PdNiGeSi (space group P4mm) (-0.8% biaxial strain in the (100) plane) was studied in r²SCAN, where its N(E) within ~0.2 eV of E_F equals 0.273 states/eV per atom.
rock-salt ZrN ((001)-plane biaxial strain: +2%) was studied in vdW-DF-cx, where its N(E) within ~0.2 eV of E_F equals 0.343 states/eV per atom, its average electron speed at the Fermi level equals 9.819 10⁵ m/s, its E_strain equals 17.82 meV/atom and its average in-plane stress (σ_xx + σ_yy)/2 (tensile > 0) equals 11.50 GPa.
Within TPSS, TiTaCN (space group P3m1, #156) is found to have a N(E) within ~0.2 eV of E_F of 0.751 states/eV per atom and an average electron speed at the Fermi level of 2.600 10⁵ m/s.
Within PBE, ZrNiGe2Si2 (space group C2, #5) is found to have a N(E) within ~0.2 eV of E_F of 0.527 states/eV per atom.
SrMn2O3 (space group Cmmm, #65) was studied in PBEsol, where its N(E) within ~0.2 eV of E_F equals 0.408 states/eV per atom, its spin polarisation in the vicinity of the Fermi level equals -31.98 % and its largest local magnetic moment (spin contribution) equals 3.270 μB.
L12 TiPt3 (space group Pm-3m, #221) was studied in PBEsol (remark: doubtful), where its N(E) within ~0.2 eV of E_F equals 0.361 states/eV per atom.
Within PBEsol, CoCu (space group Cmmm) (at 5 GPa) is found to have a N(E) within ~0.2 eV of E_F of 0.969 states/eV per atom, an average electron speed at the Fermi level of 3.336 10⁵ m/s, a spin polarisation in the vicinity of the Fermi level of -66.59 % and a largest local magnetic moment (spin contribution) of 1.665 μB.
Ag5NiSn2 (space group Pmm2) was studied in revPBE, where its N(E) within ~0.2 eV of E_F equals 0.363 states/eV per atom.
Within LAK, RuCoAl (space group I4mm, #107) is found to have a N(E) within ~0.2 eV of E_F of 0.602 states/eV per atom, an average electron speed at the Fermi level of 3.658 10⁵ m/s, a spin polarisation in the vicinity of the Fermi level of -46.22 % and a largest local magnetic moment (spin contribution) of 1.878 μB.
Measurements on Au (Fm-3m) find a shear modulus of 28 GPa (fcc, 293 K), a Young's modulus of 80 GPa (fcc, 293 K), a C11 of 186 GPa (fcc) and a C12 of 157 GPa (fcc). Au (space group Fm-3m) was studied in revPBE, where its N(E) within ~0.2 eV of E_F equals 0.289 states/eV per atom, its average electron speed at the Fermi level equals 13.55 10⁵ m/s, its Hill-averaged shear modulus G_H equals 23.25 GPa, its Hill-averaged Young's modulus equals 65.71 GPa, its elastic constant C11 equals 141.1 GPa and its elastic constant C12 equals 118.8 GPa.
La6ZnSnC2 (space group P4/mmm, #123) was studied in PBE+D3, where its N(E) within ~0.2 eV of E_F equals 0.879 states/eV per atom.
Within LDA+U, HgPbF6 (space group P4/mmm) is found to have a N(E) within ~0.2 eV of E_F of 0.132 states/eV per atom.
TaMoN2 (space group P3m1) (+1% uniaxial strain along [0001], other dimensions held) was studied in PBEsol, where its N(E) within ~0.2 eV of E_F equals 0.322 states/eV per atom, its E_strain equals 2.370 meV/atom and its uniaxial stress (+ tensile, − compressive) equals 7.594 GPa.
KOsCa2O6 (space group Fm-3m, #225) was studied in r²SCAN, where its N(E) within ~0.2 eV of E_F equals 0.352 states/eV per atom, its spin polarisation in the vicinity of the Fermi level equals 91.02 % and its largest local magnetic moment (spin contribution) equals 0.435 μB.
Within WC, IrCo3 (space group P-6m2, #187) is found to have a N(E) within ~0.2 eV of E_F of 1.273 states/eV per atom, an average electron speed at the Fermi level of 2.605 10⁵ m/s, a spin polarisation in the vicinity of the Fermi level of 1.31 % and a largest local magnetic moment (spin contribution) of 1.695 μB.
R8 Ge (P = 2.5 GPa) was studied in optB88-vdW, where its N(E) within ~0.2 eV of E_F equals 0.129 states/eV per atom.
CaLa2HfZn4 (space group R-3m, #166) (+1% [0001] uniaxial strain) was studied in SCAN, where its N(E) within ~0.2 eV of E_F equals 0.934 states/eV per atom.
Within PBEsol, In2AlAsSb2 (space group P3m1, #156) ((0001)-plane biaxial strain: -1.6%) (remark: doubtful) is found to have a N(E) within ~0.2 eV of E_F of 0.047 states/eV per atom.
SnGe (space group P63/mmc) was studied in r²SCAN, where its N(E) within ~0.2 eV of E_F equals 0.453 states/eV per atom, its average electron speed at the Fermi level equals 10.51 10⁵ m/s, its Hill-averaged shear modulus G_H equals 19.06 GPa, its Hill-averaged Young's modulus equals 51.49 GPa, its energy relative to wurtzite equals 247.5 meV/atom and its Hill-averaged Poisson ratio equals 0.350.
PbCdSe2 (space group P-6m2, #187) was studied in rev-vdW-DF2, where its N(E) within ~0.2 eV of E_F equals 0.357 states/eV per atom.
WReS2Se2 (space group P-6m2) (-1.6% biaxial strain in the (11-20) plane) was studied in LDA, where its N(E) within ~0.2 eV of E_F equals 0.368 states/eV per atom.
Within PBEsol, GaPb3 (space group Fm-3m, #225) is found to have a N(E) within ~0.2 eV of E_F of 0.634 states/eV per atom.
TaVN2 (space group P-6m2, #187) was studied in LDA, where its N(E) within ~0.2 eV of E_F equals 0.111 states/eV per atom.
Within PW91, NiAs-type NiTe (space group P63/mmc, #194) is found to have a N(E) within ~0.2 eV of E_F of 0.633 states/eV per atom and an average electron speed at the Fermi level of 4.743 10⁵ m/s.
SnCd2Se3 (space group I4/mmm) (+2.4% biaxial strain in the (100) plane, other dimensions held) was studied in PW91, where its N(E) within ~0.2 eV of E_F equals 0.167 states/eV per atom.
Within PBE, HfZrWMo3 (space group R3m) is found to have a N(E) within ~0.2 eV of E_F of 0.507 states/eV per atom.
MoIr (space group R-3m, #166) (under biaxial strain of +4.5% in the (0001) plane, other dimensions fixed) was studied in PBE, where its N(E) within ~0.2 eV of E_F equals 0.922 states/eV per atom, its average electron speed at the Fermi level equals 5.597 10⁵ m/s, its E_strain equals 120.5 meV/atom and its average in-plane stress (σ_xx + σ_yy)/2 (tensile > 0) equals 25.39 GPa.
Within LDA, SnCd3Se2Te2 (space group Pm, #6) (remark: doubtful) is found to have a N(E) within ~0.2 eV of E_F of 0.239 states/eV per atom.
FeCo2Ni (space group C2/m) was studied in PBEsol, where its N(E) within ~0.2 eV of E_F equals 1.092 states/eV per atom, its average electron speed at the Fermi level equals 2.595 10⁵ m/s, its spin polarisation in the vicinity of the Fermi level equals -72.64 % and its largest local magnetic moment (spin contribution) equals 2.574 μB.
Bi3InN4 (space group I4/mmm, #139) (lattice fixed to that of Y3InN4) was studied in PBEsol, where its N(E) within ~0.2 eV of E_F equals 0.098 states/eV per atom.
PdAg4Cd2In (space group R-3m) was studied in PBEsol, where its N(E) within ~0.2 eV of E_F equals 0.294 states/eV per atom.
Within PBEsol, ErNbO4 (space group I-4m2, #119) ((001)-plane biaxial strain: +1%) (remark: doubtful: the average over energy may be far from the value at the Fermi level itself, and can even change the other way) is found to have a N(E) within ~0.2 eV of E_F of 1.063 states/eV per atom.